Computed values

| compound | system | functional | remark | standard deviation over sites at the top of the valence band of the formation energy (charge +2) [eV] |
|---|---|---|---|---|
| self-trapped holes (a peroxide at charge +2) in amorphous Ga-Zn oxide (Ga:Zn = 1:5) | Fermi level set to the conduction-band minimum, against the perfect film | HISS | a learned potential made the glass; not checked against measurements, and a related check on crystals missed | 0.48 |